DFT results

a parallel bilayer of GaSe-type AlSe on GaSe midway between AbbA BccB and AbbA CaaC stacking, sites lettered from the bottom, anions in capitals, strained to a common lattice; optB86b-vdW (remark: not checked against measurements); ΔV (top vacuum − bottom vacuum): 32.9 mV
bilayer of MoSiGeN4 (N-Ge-N-Mo-N-Si-N from the bottom) on WSi2N4 in AbBcBbA CbBaBbC stacking, bottom-up stacking notation, uppercase anions, strained into a commensurate 1×1 cell; HSE06-D3(BJ) on r2SCAN+rVV10 geometries (remark: not checked against measurements); ΔV (top vacuum − bottom vacuum): 572.5 mV
parallel heterobilayer of CdCl2 on GaSe with AbbA BcA stacking, bottom-up stacking notation, uppercase anions, strained into a commensurate 1×1 cell; optB86b-vdW (remark: not checked against measurements); ΔV (top vacuum − bottom vacuum): 43.7 mV; interlayer C-mode frequency (rigid-layer approximation): 14.2 cm^-1; rigid-layer LBM frequency: 28.6 cm^-1
a bilayer of GaSe-type Ga2SSe (S-Ga-Ga-Se from the bottom) in AbbA CaaC stacking, sites lettered from the bottom, anions in capitals; HSE06-D3(BJ) on r2SCAN+rVV10 geometries (remark: not checked against measurements); ΔV (top vacuum − bottom vacuum): 430.1 mV
a bilayer of H-WSTe (S-W-Te from the bottom) in AbA CbC stacking, sites lettered from the bottom, anions in capitals; HSE06-D3(BJ) on r2SCAN+rVV10 geometries (remark: not checked against measurements); ΔV (top vacuum − bottom vacuum): 2840.3 mV
bilayer of GaSe-type Ga2SSe (S-Ga-Ga-Se from the bottom) on ZrS2 midway between AbC AbbA and AbC BccB stacking, bottom-up stacking notation, uppercase anions, strained into a commensurate 1×1 cell; HSE06-D3(BJ) on r2SCAN+rVV10 geometries (remark: not checked against measurements); ΔV (top vacuum − bottom vacuum): 233.6 mV
bilayer of ZrSSe (S-Zr-Se from the bottom) on ZrSSe (Se-Zr-S from the bottom) in AcB CaB stacking, stacking written from the bottom layer up, anion sites capitalized; optB86b-vdW (remark: not checked against measurements); ΔV (top vacuum − bottom vacuum): -19.4 mV; interlayer C-mode frequency (rigid-layer approximation): 14.4 cm^-1; rigid-layer LBM frequency: 34.6 cm^-1; average electrostatic potential at the top-layer atoms relative to the bottom-layer atoms: -14.3 mV
heterobilayer of SnSSe over ZrS2, stacked AbC BaC, with atomic planes Se, Sn, S from the bottom up in the upper layer, bottom-up stacking notation, uppercase anions, strained into a commensurate 1×1 cell; HSE06-D3(BJ) on r2SCAN+rVV10 geometries (remark: not checked against measurements); ΔV (top vacuum − bottom vacuum): -319.4 mV
ZrSSe-on-HfSe2 bilayer, AbC CbA stacked, with the ZrSSe layer ordered S-Zr-Se upward, bottom-up stacking notation, uppercase anions, strained into a commensurate 1×1 cell; optB86b-vdW (remark: not checked against measurements); ΔV (top vacuum − bottom vacuum): -109.4 mV
bilayer of H-MoSeTe (Se-Mo-Te from the bottom) in AbA AcA stacking, stacking written from the bottom layer up, anion sites capitalized; rev-vdW-DF2 (remark: not checked against measurements); ΔV (top vacuum − bottom vacuum): 1312.0 mV
antiparallel two-layer stack with ZrSe2 below, CdCl2 above and atomic planes ordered AbC BaC from the bottom up, bottom-up stacking notation, uppercase anions, strained into a commensurate 1×1 cell; HSE06-D3(BJ) on r2SCAN+rVV10 geometries (remark: not checked against measurements); ΔV (top vacuum − bottom vacuum): 34.3 mV
heterobilayer of HfSSe over SnS2, stacked AbC CaB, with atomic planes Se, Hf, S from the bottom up in the upper layer, bottom-up stacking notation, uppercase anions, strained into a commensurate 1×1 cell; optB86b-vdW (remark: not checked against measurements); ΔV (top vacuum − bottom vacuum): -65.7 mV